optB88-vdW//rev-vdW-DF2 run on Al(acac)(CH3) adsorbed on Al/Ru-terminated RuAl(110), acac: acetylacetonate (remark: the same calculation in rev-vdW-DF2 missed its lab check) finished: energy of formation from Al(s), CH₄(g), H₂O(g) and H₂(g) = 1.67 eV
r2SCAN+rVV10//rev-vdW-DF2 run on SiF3 adsorbed on Ru/Si-terminated CsCl-type RuSi(110) precovered with 12.3 F per nm², 0.97 nm² cell (remark: the same calculation in rev-vdW-DF2 missed its lab check on clean surfaces; the surface itself rearranges; the layer rearranges into a lower form than its reference; an adsorbed state may be short-lived; the layer has a lower arrangement that the search missed; may include a further rebuilding of the surface) finished: ΔE_form with HF, SiH₄ and H₂ gases as the energy reference = -4.58 eV